Within r²SCAN molecular dynamics, a primary N recoil in trisilicon tetranitride (β-Si3N4 type, PKA site: off 3-fold axes, CN = 3 (Si), cell: 182 atoms, 0 K, recoil tilt from a bond (PKA→neighbor) ≈ 3°, angle to a bonded neighbor = 3°, to c = 90°, impact parameter b = 0.1 Å for Si at 1.7 Å along the recoil direction, E_PKA = 46.9 eV, one trajectory) is found to have a kinetic energy of the struck atom (at 26.1 fs) of 2.97 eV, a kinetic energy of the struck atom (at 38.65 fs) of 0.39 eV, a kinetic energy of the struck atom (at 59.4 fs) of 1.25 eV, a kinetic energy of the struck atom (at 86.71 fs) of 0.14 eV, a kinetic energy of the struck atom (at 129.64 fs) of 4.70 eV and a kinetic energy of the struck atom (at 195.66 fs) of 0.59 eV.
Within r²SCAN molecular dynamics, a primary O recoil in aluminum(III) oxide (corundum, PKA CN = 4 (Al), N = 190 atoms, T = 0 K, impulse ~3° off [-1010] and 48° off a PKA→ligand vector, impact parameter b = 0.1 Å for the O atom 2.5 Å ahead, one MD run with E_PKA = 22.6 eV) is found to have a kinetic energy of the struck atom (at 2.73 fs) of 20.55 eV, a kinetic energy of the struck atom (at 4.1 fs) of 17.93 eV, a kinetic energy of the struck atom (at 5.51 fs) of 14.44 eV, a kinetic energy of the struck atom (at 8.67 fs) of 7.69 eV, a kinetic energy of the struck atom (at 12.81 fs) of 3.80 eV and a kinetic energy of the struck atom (at 19.51 fs) of 1.14 eV.
A primary C recoil in carborundum (P63mc) (one simulation of a 42.8 eV primary knock-on atom with 4 bonds to Si on one of the crystallographically distinct 4H sites, supercell of 192 atoms at 0 K, launched towards one bonding partner roughly 3° off their axis, 3° from the direction to a bonded atom and 68° from the c axis, along a line missing the silicon atom 1.9 Å ahead by 0.1 Å) was studied in r²SCAN molecular dynamics, where its kinetic energy of the struck atom (at 2.15 fs) equals 35.06 eV, its kinetic energy of the struck atom (at 3.47 fs) equals 16.20 eV, its kinetic energy of the struck atom (at 5.03 fs) equals 0.38 eV, its kinetic energy of the struck atom (at 7.04 fs) equals 7.65 eV, its kinetic energy of the struck atom (at 11.04 fs) equals 12.09 eV and its kinetic energy of the struck atom (at 15.87 fs) equals 11.08 eV.
Within r²SCAN molecular dynamics, a recoiling O atom in SiO2 (α-quartz structure, bonded to 2 Si, 180-atom cell at 0 K, kicked about 3° off the line of one of its bonds, away from that neighbour, 43° from pointing at a bonded neighbour, 109° from the c axis, on a line that passes 1.1 Å from the Si atom 1.2 Å ahead, one trajectory after a recoil of 18.8 eV) is found to have a kinetic energy of the struck atom (at 2.99 fs) of 14.65 eV, a kinetic energy of the struck atom (at 3.74 fs) of 12.93 eV, a kinetic energy of the struck atom (at 6.16 fs) of 9.76 eV, a kinetic energy of the struck atom (at 9.03 fs) of 8.92 eV, a kinetic energy of the struck atom (at 12.18 fs) of 7.10 eV and a kinetic energy of the struck atom (at 19.38 fs) of 3.85 eV.
A primary As recoil in gallium monoarsenide (F-43m) (PKA bonded to 4 Ga, 144-atom supercell, T = 0 K, recoil about 3° off [-1-1-1] and 3° from the direction to a bonded neighbor, impact parameter 0.1 Å with the Ga atom 2.5 Å ahead, single trajectory at a PKA energy of 10.9 eV) was studied in r²SCAN molecular dynamics, where its kinetic energy of the struck atom (at 61.81 fs) equals 1.11 eV, its kinetic energy of the struck atom (at 89.45 fs) equals 0.46 eV, its kinetic energy of the struck atom (at 136.28 fs) equals 0.03 eV, its kinetic energy of the struck atom (at 203.78 fs) equals 0.04 eV, its kinetic energy of the struck atom (at 301.28 fs) equals 0.04 eV and its kinetic energy of the struck atom (at 451.28 fs) equals 0.50 eV.
A recoiling Ge atom in Ge (Fd-3m) (bonded to 4 Ge, 144-atom cell at 0 K, kicked about 3° off [-1-1-1], 69° from pointing at a bonded neighbour, on a line that passes 2.1 Å from the Ge atom 4.2 Å ahead, one trajectory after a recoil of 9.95 eV) was studied in r²SCAN molecular dynamics, where its kinetic energy of the struck atom (at 5.19 fs) equals 9.63 eV, its kinetic energy of the struck atom (at 9.67 fs) equals 9.07 eV, its kinetic energy of the struck atom (at 11.96 fs) equals 8.75 eV, its kinetic energy of the struck atom (at 19.09 fs) equals 7.84 eV, its kinetic energy of the struck atom (at 26.62 fs) equals 7.04 eV and its kinetic energy of the struck atom (at 40.15 fs) equals 5.68 eV.
Within r²SCAN molecular dynamics, a recoiling N atom in AlN (P63mc) (wurtzite structure, bonded to 4 Al, 192-atom cell at 0 K, kicked along [0.45 -1 0.55 0.56], 32° from pointing at a bonded neighbour, on a line that passes 1.0 Å from the Al atom 1.6 Å ahead, one trajectory after a recoil of 22.6 eV) is found to have a kinetic energy of the struck atom (at 26.71 fs) of 1.98 eV, a kinetic energy of the struck atom (at 38.42 fs) of 2.51 eV, a kinetic energy of the struck atom (at 58.34 fs) of 0.05 eV, a kinetic energy of the struck atom (at 87.94 fs) of 0.24 eV, a kinetic energy of the struck atom (at 132.23 fs) of 0.20 eV and a kinetic energy of the struck atom (at 195.26 fs) of 0.27 eV.
A primary Mg recoil in magnesium monoxide (Fm-3m) (PKA bonded to 6 O, 184-atom supercell, T = 0 K, recoil about 3° off [211] and 37° from the direction to a bonded neighbor, impact parameter 1.1 Å with the O atom 3.5 Å ahead, single trajectory at a PKA energy of 56.3 eV) was studied in r²SCAN molecular dynamics, where its kinetic energy of the struck atom (at 33.93 fs) equals 1.49 eV, its kinetic energy of the struck atom (at 51.24 fs) equals 0.62 eV, its kinetic energy of the struck atom (at 76.84 fs) equals 0.24 eV, its kinetic energy of the struck atom (at 116.6 fs) equals 0.04 eV, its kinetic energy of the struck atom (at 171.35 fs) equals 0.04 eV and its kinetic energy of the struck atom (at 257.59 fs) equals 2.10 eV.
Within r²SCAN molecular dynamics, a recoiling O atom in HfO2 (monoclinic baddeleyite structure, axes a < b < c, β = 99°, bonded to 4 Hf, 192-atom cell at 0 K, kicked about 3° off [001], 50° from pointing at a bonded neighbour, on a line that passes 0.2 Å from the O atom 2.6 Å ahead, one trajectory after a recoil of 20.6 eV) (remark: may be off, as a trajectory didn't conserve energy well) is found to have a kinetic energy of the struck atom (at 314.03 fs) of 0.02 eV, a kinetic energy of the struck atom (at 467.78 fs) of 0.10 eV and a kinetic energy of the struck atom (at 704.02 fs) of 0.06 eV.
A primary Si recoil in SiGe (F-43m) (E_recoil = 11.9 eV, single run, T = 0 K, N = 144 atoms, CN = 4 (Ge), PKA direction [-1 1 0.2], 43° off the PKA→Ge bond vector, impact parameter b = 0.5 Å to Si 3.9 Å ahead) was studied in r²SCAN molecular dynamics, where its kinetic energy of the struck atom (at 415.93 fs) equals 0.10 eV and its kinetic energy of the struck atom (at 619.63 fs) equals 0.04 eV.